Computed values

FeSc₆Se₂(10-10) slab [P-62m], d_slab = 19.0 Å by DFT-LDA -> work function 3.18 eV